## Si on C's site near the interface of SiO2 on 4H-SiC(1-100), 0.7 Å into the 4H-SiC from interface 1, at a site bonded to 4 Si
HSE06 results
remark: one site in one model; includes a wider rearrangement of the stack; this method missed its lab check; includes rebonding
vertical level above valence band of 4H-SiC (charge +2 to +1): 1.65 eV
relaxation energy after the vertical transition (charge +2 to +1): 1.01 eV
vertical level above valence band of 4H-SiC (charge +1 to +2): -0.12 eV
relaxation energy after the vertical transition (charge +1 to +2): 0.77 eV
mass-weighted displacement ΔQ between the charge states (+2/+1): 2.1 amu^½ Å